gas-phase reaction SO₂Br⁻ → SOBr + O⁻ | ωB97M-V//ωB97X-D3(BJ) (remark: not checked against measurements) | dissociation energy at 0 K: 6.40 eV
gas-phase dissociation HfF3(NMe2)⁻ → HfF3 + NMe2⁻ | ωB97M-V//ωB97X-D3(BJ) (remark: not checked against measurements) | dissociation energy at 0 K: 3.72 eV
unimolecular decomposition of the isolated AlH(NH₂) cation to AlH + NH₂⁺ | ωB97M-V//ωB97X-D3(BJ) (remark: not checked against measurements) | dissociation energy at 0 K: 7.32 eV
removal of one neutral bromine atom from gaseous ZrClBr₃⁻ to leave ZrClBr₂⁻ | ωB97M-V//ωB97X-D3(BJ) (remark: not checked against measurements; a ground state's spin is unsure) | dissociation energy at 0 K: 4.45 eV
gas-phase reaction SnH₃(OH)⁻ → SnH₂(OH) + H⁻ | ωB97M-V//ωB97X-D3(BJ) (remark: not checked against measurements; the ion is at best metastable) | dissociation energy at 0 K: 2.29 eV
gas-phase dissociation TaCl5(thf)⁻ → TaCl4(thf)⁻ + Cl, thf: tetrahydrofuran | ωB97M-V//ωB97X-D3(BJ) (remark: not checked against measurements) | dissociation energy at 0 K: 4.47 eV
the gas-phase dissociation InMe(NH2)⁺ → InMe + NH2⁺ | ωB97M-V//ωB97X-D3(BJ) (remark: not checked against measurements) | dissociation energy at 0 K: 6.55 eV
gas-phase reaction BiF₅⁻ → BiF₄ + F⁻ | ωB97M-V//ωB97X-D3(BJ) (remark: not checked against measurements; unsure, as CCSD(T) disagrees) | dissociation energy at 0 K: 3.89 eV
the gas-phase dissociation CClI3⁻ → CI3 + Cl⁻ | ωB97M-V//ωB97X-D3(BJ) (remark: not checked against measurements) | dissociation energy at 0 K: 1.14 eV
the gas-phase dissociation AlMe(OMe)2⁺ → Al(OMe)2⁺ + CH3 | ωB97M-V//ωB97X-D3(BJ) (remark: not checked against measurements) | dissociation energy at 0 K: 0.95 eV
gas-phase dissociation InCl2(OMe)⁺ → InCl(OMe) + Cl⁺ | ωB97M-V//ωB97X-D3(BJ) (remark: not checked against measurements) | dissociation energy at 0 K: 7.22 eV
the gas-phase dissociation TiCl(NH3)⁺ → Ti(NH3) + Cl⁺ | ωB97M-V//ωB97X-D3(BJ) (remark: not checked against measurements) | dissociation energy at 0 K: 11.99 eV
[Au(CO)]⁻ → CO + Au⁻ (gas phase) | ωB97M-V//ωB97X-D3(BJ) (remark: not checked against measurements) | dissociation energy at 0 K: 0.10 eV
the gas-phase dissociation BCl(OH)2⁺ → BCl(OH) + OH⁺ | ωB97M-V//ωB97X-D3(BJ) (remark: not checked against measurements) | dissociation energy at 0 K: 7.94 eV
rearranged RuO₂H⁺ → Ru(O)H⁺ + O (gas phase) | ωB97M-V//ωB97X-D3(BJ) (remark: not checked against measurements; unsure, as CCSD(T) disagrees; a ground state's spin is unsure) | dissociation energy at 0 K: 5.23 eV
gas-phase dissociation SnMe(SiH3)⁻ → SnMe⁻ + SiH3 | ωB97M-V//ωB97X-D3(BJ) (remark: not checked against measurements) | dissociation energy at 0 K: 2.72 eV